{"formula": "ordered BaZn₃.₅Cd₀.₅", "sg": "P4̄m2", "case": "uniaxial [110] strain of +2%", "xc": "WC", "DOS within ~0.2 eV of EF [states/eV per atom]": 0.694}
{"formula": "Cr₂B₃", "sg": "Cmcm", "case": "+3.6% shear, axes [100] and [001]", "xc": "PBEsol+DMFT", "largest lasting magnetic moment of any d shell in the paramagnetic regime [μ_B]": 0.385, "maximum instantaneous local moment of a d shell [μ_B]": 1.926, "quasiparticle mass enhancement": 1.326}
{"formula": "CuMnSc₂C", "sg": "P4/mmm", "xc": "SOGGA", "remark": "not the ground state; doubtful", "E_MCA (positive: easy axis, negative: easy plane) [meV/atom]": -0.063}
{"formula": "Hg₂MgS₃", "sg": "Cm", "case": "ordered Cm structure", "xc": "WC", "remark": "doubtful: it includes the strain energy of another functional's geometry", "relative energy vs. Cc ordering [meV/atom]": 1.273}
{"formula": "chalcopyrite silver aluminum selenide", "sg": "I4̄2d", "case": "uniaxial [110] strain of -0.8%", "xc": "DFT-PBEsol", "median photon energy of the optical transitions [eV]": 4.915, "E(ε) − E(0) [meV/atom]": 0.272, "stress along the uniaxial loading direction (positive for tension) [GPa]": -0.442}
{"formula": "krypton", "sg": "Fm3̄m", "case": "under biaxial strain of +1% in the (111) plane", "xc": "rVV10", "remark": "doubtful", "reciprocal of the direction-averaged inverse hole effective mass [m_0]": 1.716}
{"formula": "Ir₂Mn", "sg": "C2/m", "xc": "MACE-MPA-0 (machine-learned potential)", "remark": "not the ground state", "K0 [GPa]": 182}
{"formula": "HgIrTe₄", "sg": "P2/m", "xc": "DFT-r2SCAN", "remark": "doubtful: it includes the strain energy of another functional's geometry", "E_f [eV/atom]": -0.16}